Calculated properties

PET-OMat-S (machine-learned potential) run on indium gallium arsenide In2GaAs3 (P6_3mc) finished: formation enthalpy = -0.24 eV per atom
PBEsol run on edgarbaileyite (Hg6Si2O7), -2% biaxial strain in the (010) plane finished: mean in-plane stress σ_∥ (positive = tensile) = -3.461 GPa
PET-MAD-S 1.6 (machine-learned potential) run on indium scandium oxide InScO3 (P6_3/mmc) finished: atomic volume = 12.8 Å³/atom
PBE run on indium aluminum phosphide InAlP2 (P3m1), -0.5% biaxial strain in the (0001) plane finished: static k value = 11.9
PBEsol run on tantalum manganese boride TaMnB2 (Amm2), +1.5% biaxial strain in the (010) plane, other dimensions held finished: D(E) averaged from about 0.2 eV below to about 0.2 eV above E_F = 0.511 states/eV per atom, Fermi velocity averaged over the Fermi surface = 3.022 10⁵ m/s, DOS spin polarization near E_F = 33.96 %, maximum site-projected spin moment = 1.840 μ_B, strain energy = 7.794 meV per atom, mean in-plane stress σ_∥ (positive = tensile) = 8.907 GPa
PET-MAD-S 1.6 (machine-learned potential) run on ZrHf2C2N (I4mm) finished: modulus of rigidity (Hill average) = 165.2 GPa, isotropic Young's modulus in the Voigt–Reuss–Hill (VRH) scheme = 393.8 GPa, C11 = 419.1 GPa, C12 = 151.4 GPa, C13 = 69.73 GPa, C33 = 498.4 GPa
rev-vdW-DF2 run on Mo4Se3Te5 (Pm) finished: shortest bond length from Mo to its first coordination sphere = 2.544 Å, d_max from Mo to its first coordination shell = 2.729 Å
r2SCAN+rVV10 run on PbSnBr4 (R-3m) finished: harmonic average of the effective mass of holes over crystal directions = 2.826 m₀